Computed values

## a-InGaZnO4, O atom (bonded to 1 In, 1 Ga and 1 Zn; 2.20 Å from the defect) at interstitial H (charge -1; as a hydroxyl; nearest metals Ga at 2.5 Å, Ga at 2.5 Å, Ga at 2.8 Å, Ga at 2.9 Å and In at 3.0 Å)
HSE06 on r2SCAN geometries results
remark: such values missed their lab check; a learned potential made the glass; metals trap two of the electrons, and in HSE06 such forms are almost never as stable as charge +1; includes a lasting rearrangement of the glass
¹⁷O quadrupole coupling constant (C_Q): 3.10 MHz